Computed values

At the DFT (r2SCAN) level, Cu substituting for Si at the coincidence interface of B20 CoSi(001) with Ti-terminated TiN(111) (substituting on the most compressed Si site, one solute atom per 1.15 nm², matched at 6:15 surface cells, rotated by 0°, TiN strained by 1.5% and -2.4%) (remark: not checked against measurements; an idealized interface, with no sites tried inside the TiN; r2SCAN probably overstates its magnetism; the host has moments that may be an artifact; the interface was relaxed in a higher electronic state) shows a segregation energy from a substitutional site in bulk CoSi (negative if bound) of -0.06 eV.

At the ωB97M-V/C-PCM//B3LYP-D4 level, the aqueous cleavage of the Ge-O bond of Ge(SiH3)3-OH (a cluster model of SiGe) by OH⁻ (3 further explicit waters, etchant at 1 mol/L, associative path) (remark: this method missed its lab check) shows a Gibbs energy of the reactant complex relative to the separated reactants (25 °C) of 9.1 kJ/mol, a Gibbs energy of the first transition state relative to the separated reactants (Ge-O forms and H transfer, 25 °C) of 28.3 kJ/mol, a Gibbs energy of the intermediate relative to the separated reactants (adduct, 25 °C) of 23.9 kJ/mol, a Gibbs energy of the second transition state relative to the separated reactants (Ge-O breaks and H transfer, 25 °C) of 27.1 kJ/mol and a Gibbs energy of the product complex relative to the separated reactants (25 °C) of 7.8 kJ/mol.

At the r2SCAN ΔSCF on r2SCAN+rVV10 geometries level, a surface Si atom (bonded to 2 Si and 4 Ti, and to C of the adsorbate; 0.1 Å above the adsorbate-free surface's top heavy atom; one of 2 alike) beside intact adsorbed C2H2 on clean (001) face of TiSi2 in the C54 structure (θ = 0.64 nm⁻²) (remark: its lab check passed, but had no case like this; the thin slab distorts; the surface is metastable, as it has a lower form) shows a core-level Si 2p3/2 binding energy (from the Fermi level, calibrated to one measured line) of 99.12 eV, a core-level Si 2p3/2 binding-energy shift (relative to the substrate's own line) of 0.14 eV, an initial-state part of the Si 2p3/2 shift (relative to the substrate's own line) of 0.08 eV and a final-state (screening) part of the Si 2p3/2 shift (relative to the substrate's own line) of 0.06 eV.

According to DFT (r2SCAN), an O atom (bonded to 2 In and 1 Ga; 1.90 Å from the defect) at interstitial H (charge -1; as a hydroxyl; nearest metals Ga at 2.4 Å, In at 2.5 Å, In at 2.6 Å, Ga at 3.1 Å and In at 3.2 Å) in amorphous oxide of In and Ga in the atomic ratio 1:1 (remark: not checked against measurements; a learned potential made the glass; metals trap two of the electrons, and in HSE06 such forms are almost never as stable as charge +1; includes a lasting rearrangement of the glass; without the cell's charged background, about 0.2 eV higher per unit of positive charge; with the core hole its sign may differ) has an initial-state O 1s binding-energy shift (relative to its element's mean in the defect-free film) of 0.07 eV and an initial-state O 1s binding-energy shift (relative to the same atom without the defect) of -0.14 eV.

According to hybrid DFT (HSE06), Ru interstitial migration in quartz-type germanium oxide (path: the lowest for long-range travel along one line, charge +1) (remark: the supercell may bias an open shell's anisotropy; not checked against measurements) has a slope of the migration barrier with tensile biaxial strain in the (001) plane of -45 meV/%, a slope of the migration barrier with tensile strain under uniaxial stress along [100] (minimum over orientations) of -46 meV/% and a slope of the migration barrier with tensile strain under uniaxial stress along [100] (maximum over orientations) of 1 meV/%.

According to LC-ωPBE-D3(BJ)/SMD//B3LYP-D4, the SiF3-NHSiH3 + H2SO4 reaction in water (Si–N bond breaking, silicon nitride cluster model) (reactants plus 3 explicit H2O, preformed etchant complex conc. 1 M, associative mechanism) (remark: this method missed its lab check; counts from a minimum that may not be reached; rough, as its top isn't a saddle; ωB97M-V's Si-N barriers are far below those from measured etch rates) has a Gibbs energy barrier at 25 °C (largest rise from the reactants or any minimum reached first, even off the path) of 62.0 kJ/mol and a log10 of the Eyring rate per bond in s⁻¹ (25 °C, 1 mol/L of preassociated etchant) of 1.9.

According to DFT (r2SCAN), an additional Ar atom in a-Ru50Ta50 (in one cell, at the most stable site, with nearby atoms Ru 2.44, Ru 2.67, Ta 2.67, Ru 2.75, Ta 2.75, Ta 2.77 Å away) (remark: a most stable site has a host atom moved to another place, and a lower one may have been missed; a learned potential made the glass) has a Bader charge of Ar of -0.24 e, a rough partial volume of Ar of 22.0 Å³ and a largest displacement of a host atom (one of Ru) of 1.53 Å.

According to hybrid DFT (HSE06), an O vacancy with added H and F near the interface of orthorhombic Hf0.5Zr0.5O2(100) on amorphous SiO2 (0.7 Å from interface 1, on the orthorhombic Hf0.5Zr0.5O2 side) (remark: one site in one model; a metastable level; its depth differs with its charge; this method missed its lab check) has a transition level above valence band of orthorhombic Hf0.5Zr0.5O2 (+1/0) of 3.16 eV and a transition level above valence band of orthorhombic Hf0.5Zr0.5O2 (0/-1) of 5.25 eV.

At the rev-vdW-DF2 level, adsorbed HCN → adsorbed CN + adsorbed H on θ-CuAl2(101) with Al/Cu termination (remark: this method missed its lab check; a much lower path may exist) shows an activation barrier from the adsorbed reactant of 1.47 eV and an energy of the transition state relative to the gas-phase reactant of -0.03 eV.

According to ωB97M-V//r2SCAN+rVV10, the reaction O-H* + Fe(iPr-amd)2 → O-Fe(iPr-amd)* + HiPr-amd (first ligand exchange; iPr-amd = N,N'-diisopropylacetamidinato) on α-cristobalite SiO2(101) surface with a single-silanol density of 4.9 nm⁻² (1.63 nm² simulation cell) (remark: r2SCAN+rVV10 missed its lab check on barriers) has an activation barrier (from the adsorbed state) of 0.20 eV, a transition-state energy (relative to the separated reactants) of -1.21 eV, a reverse barrier (from the adsorbed products) of 0.98 eV and an overall barrier (largest rise from any state to a later one, desorption included) of 1.53 eV.

According to PBE0-D3(BJ)//ωB97X-D3(BJ), the gas-phase dissociative electron attachment e⁻ + CrO2(OH)(OiPr) → CrO2(OH)⁻ + OiPr (remark: not checked against measurements; the double hybrid and the other functionals disagree) has a thermochemical threshold energy at 0 K of 0.29 eV.

According to r2SCAN ΔSCF, an O atom (neighbours Zn at 1.90 Å (which has 4 O), Zn at 1.95 Å (4 O), Zn at 1.99 Å (4 O), In at 2.25 Å (5 O); 2.86 Å from the defect) at interstitial H (charge -1; as H on metal; nearest metals In at 1.8 Å, In at 2.7 Å, Zn at 2.9 Å, In at 2.9 Å and Zn at 3.5 Å) in amorphous oxide of In and Zn in the atomic ratio 1:1 (remark: not checked against measurements; a learned potential made the glass; the structure isn't a minimum in HSE06; usually not the lowest form at this charge; without the cell's charged background, about 0.2 eV higher per unit of positive charge) has a core-level O 1s binding-energy shift (relative to its element's mean in the defect-free film) of -0.06 eV.